First-principles data

Task: estimate the PET-MAD-S 1.6 (machine-learned potential) result for B4NP3 [No. 160].
Answer: cell volume per atom 10.3 Å3/atom